Simulation summary

| Compound | Space group | Theory | Bulk modulus [GPa] |
|---|---|---|---|
| Ir7Rh2 | P-31m | PET-MAD-S 1.6 (machine-learned potential) | 277 |
| IrCo4Ag3 | P3m1, #156 | SevenNet-l3i5 (machine-learned potential) | 153 |
| W2Co3Pt4 | C2/m | PET-OMat-S (machine-learned potential) | 243 |
| BaMgCu2 | R-3m, #166 | DFT-PBEsol | 40 |
| Sr3Zn3CdIn2Ga6 | C2, #5 | PET-MAD-S 1.6 (machine-learned potential) | 52 |
| Co2Pt3Ni4 | C2/m, #12 | PET-OMat-S (machine-learned potential) | 193 |
| CsCuCdSeS | C2/m, #12 | DFT-r2SCAN | 21 |
| Zr5CN4 | Immm, #71 | DFT-PBEsol | 263 |
| LaYMg6 | P4/mmm, #123 | DFT-HSE06 | 40 |
| TiRuRhZn | P4mm, #99 | DFT-PBEsol | 215 |
| Al2BiSbO8 | Cmmm, #65 | DFT-PBEsol | 199 |
| Ta3Mo5 | I4/mmm, #139 | EAM (force field) | 238 |
| Al6AsP5 | R3, #146 | PET-MAD-S 1.6+D3(BJ) (machine-learned potential) | 82 |
| Sr2CuGa | R3m, #160 | PET-MAD-S 1.6 (machine-learned potential) | 28 |
| Ba3Hf2ZrP6 | C2/m, #12 | PET-OMat-S (machine-learned potential) | 73 |
| Pt7Ag2 | P-31m | PET-MAD-S 1.6 (machine-learned potential) | 197 |